Crystal & Case & Theory & Remark & Photon energy at which the O K-edge absorption cross section first reaches 0.25 Mb [eV] & O K-edge XAS centroid (528–548 eV) [eV] & Position of the 1st of 3 absorption peaks at the O K edge [eV] & Energy of the 2nd of 3 peaks in the O K-edge XANES [eV] & hν at O K-edge XAS peak 3 of 3 [eV] \\
\hline
amorphous InGaZnO4 & O atom (neighbours Ga at 1.89 Å (which has 4 O), Ga at 1.90 Å (4 O), In at 2.28 Å (6 O)), defect-free, quenched sample 5, 1 eV broadening, energy scale calibrated to ZnO's measured peak & LAK with a full core hole on r2SCAN geometries & such values missed their lab check; a learned potential made the glass & 532.36 & 538.41 & 534.6 & 538.2 & 545.8 \\